{"compound": "Ca4Pt3", "space_group": "R-3m", "system": "(10-11) surface, 8.3 Å film", "method": "r²SCAN", "vacuum work function [eV]": 2.46}
{"compound": "A15 Mo3Ge", "method": "mBEEF", "average DOS within approximately ±0.4 eV of the Fermi level [states/eV per atom]": 0.489}
{"compound": "nickel(II) telluride", "space_group": "R3m", "system": "2D slab, 1 layer", "method": "r²SCAN+D3(BJ)", "remark": "doubtful", "vacuum work function [eV]": 4.75}
{"compound": "Sc6PtTe2", "space_group": "P31m", "system": "neutral Pt on the Te site, 27-atom cell", "method": "r²SCAN", "average DOS within approximately ±0.4 eV of the Fermi level [states/eV per atom]": 1.077}
{"compound": "Ag5Al7", "space_group": "Pm", "system": "neutral Ag vacancy defect (site 2 of 5), 24-atom cell", "method": "PBEsol+D3(BJ)", "average DOS within approximately ±0.4 eV of the Fermi level [states/eV per atom]": 0.335}
{"compound": "Mg3Y4Ga", "space_group": "P4/mmm", "method": "mBEEF", "average DOS within approximately ±0.4 eV of the Fermi level [states/eV per atom]": 0.816}
{"compound": "Hf3Ge", "space_group": "P1", "system": "neutral Hf vacancy defect (next to 4 Ge), 32-atom cell", "method": "r²SCAN+SOC", "average DOS within approximately ±0.4 eV of the Fermi level [states/eV per atom]": 0.840}
{"compound": "CdSbSe2I", "space_group": "C2/m", "method": "HSE", "closest atom–atom distance [Å]": 2.586}
{"compound": "ZrPtSe2Te2", "space_group": "P-3m1", "system": "neutral Pt vacancy defect, 24-atom cell, from the pure elements", "method": "r²SCAN-L", "remark": "doubtful: it includes the strain energy of another functional's geometry", "defect formation energy [eV]": 2.55}
{"compound": "ordered Mg0.5Hg0.5S", "system": "(010)-oriented film, about 9 Å thick (on the ordered crystal's own axes), with Pb for the outermost Hg", "method": "HSE", "calculated Eg^dir [eV]": 2.407}
{"compound": "Mg2CuAl", "space_group": "P6_3/mmc", "method": "HSE", "calculated energy gap [eV]": 0.00}
{"compound": "CaMnSb2", "space_group": "P4/nmm", "method": "rev-vdW-DF2", "remark": "not the ground state", "average DOS within approximately ±0.2 eV of the Fermi level [states/eV per atom]": 0.664, "spin polarisation in the vicinity of the Fermi level [%]": -7.21, "largest atomic spin magnetic moment [μ_B]": 2.973}
{"compound": "AgCoF4", "space_group": "Cmmm", "method": "TASK", "remark": "not the ground state", "largest atomic spin magnetic moment [μ_B]": 3.244}
{"compound": "Ca3Cu3Zn8", "space_group": "C2/m", "method": "HSE12s", "average DOS within approximately ±0.4 eV of the Fermi level [states/eV per atom]": 0.359}
{"compound": "Ru2CoCu4Al", "space_group": "R3m", "system": "Sn dopant on an Al site, 1 in 4", "method": "r²SCAN+rVV10", "substitutional energy [eV]": 1.09}
{"compound": "Si2GeSn", "space_group": "P3m1", "system": "Bi substituting for Sn (next to 3 Ge and 1 Si), 1 in 12", "method": "r²SCAN", "remark": "doubtful", "substitutional energy [eV]": 1.01}
{"compound": "Pt2B", "space_group": "P6_3/mmc", "method": "GGA-PBEsol", "average DOS within approximately ±0.2 eV of the Fermi level [states/eV per atom]": 0.573}
{"compound": "RuIr2Si2", "space_group": "P-3m1", "system": "Au substituting for Ir, 1 in 12", "method": "r²SCAN+SOC", "average DOS within approximately ±0.4 eV of the Fermi level [states/eV per atom]": 0.436}
{"compound": "NbSn2", "space_group": "Fddd", "method": "SG4", "average DOS within approximately ±0.4 eV of the Fermi level [states/eV per atom]": 0.522}
{"compound": "Nb2AlC MAX phase", "system": "O dopant on a C site, 1 in 8", "method": "r²SCAN", "substitutional energy [eV]": -1.50}
{"compound": "Pb8SSe7", "space_group": "Pmmm", "system": "neutral S-on-Se antisite (site 2 of 4), 32-atom cell", "method": "r²SCAN", "calculated maximum bandgap in the neighbourhood of the Fermi energy [eV]": 0.648, "calculated ε(lowest unoccupied) − ε(highest occupied) [eV]": 0.648}
{"compound": "Ir2NiGe4", "space_group": "C2/m", "system": "(001) surface, 11.1 Å film", "method": "r²SCAN", "surface energy σ [J/m²]": 1.42}
{"compound": "ordered W0.75Mo0.25", "space_group": "P4/mmm", "system": "neutral W vacancy defect (next to 4 Mo and 4 W), 32-atom cell", "method": "r²SCAN", "mean radial displacement of the defect's first coordination shell (positive outward) [Å]": -0.019, "largest displacement of a host atom [Å]": 0.028}
{"compound": "Ti8Ir2AgAu", "space_group": "I4/mmm", "method": "MS2", "remark": "doubtful: it includes the strain energy of another functional's geometry", "mixing energy relative to Ti4IrAu and Ti4IrAg in the P4/mmm structure [meV per atom]": -2.906}